{"formula": "O1 S1 Ti2", "sg": "Imm2, orthorhombic", "xc": "DFT (LDA)", "remark": "doubtful: it includes the strain energy of another functional's geometry", "formation energy [eV per atom]": -2.10}
{"formula": "Hf3 O8 V1", "sg": "C2/m, monoclinic", "xc": "SevenNet-l3i5 (machine-learned potential)", "volume [Å³ per atom]": 12.1}
{"formula": "C1 In1 S1 Sc1", "sg": "P3m1, trigonal", "case": "neutral C vacancy (V_C), periodic cell with 36 atoms", "xc": "DFT-PBEsol", "remark": "doubtful", "net spin moment of the cell [μB]": 0.242, "largest spin moment on one atom [μB]": 0.041}
{"formula": "TaW", "sg": "Pm-3m", "case": "(110) surface, 4.6 Å film", "xc": "DFT (LDA)", "remark": "doubtful: it includes the strain energy of another functional's geometry", "surface energy [J/m²]": 3.22}